ZnNiY₂O₆ (space group R3̄, no. 148)
functional: r²SCAN
calculated E_g: 1.5 eV

Bi₂AsS (space group R3̄m, no. 166)
functional: HSE06
remark: doubtful: it includes the strain energy of another functional's geometry
formation energy per atom: 0.0 eV/atom